At the vdW-DF-C09 level, AuInSr2N2 in P4mm (remark: doubtful: it includes the strain energy of another functional's geometry) shows an energy of mixing from SrInN and SrAuN in the P4/nmm structure of -63.54 meV/atom.